Computed values

r2SCAN+rVV10 gives GaSb(110) on top of SnO2(110) a work of separation of 1.03 J/m², a shortest distance across of 1.93 Å and an interface dipole of -1.35 eV.
r2SCAN+rVV10 gives TmNiSb(110) on top of FeSi(110) a work of separation of 3.30 J/m², a shortest distance across of 2.31 Å and an interface dipole of -1.78 eV.